Calculated properties

1. ZrB12 (Fm-3m), (001) surface, 7.4 Å film: DFT-PBEsol density of states within about 0.2 eV of the Fermi level 0.224 states/eV per atom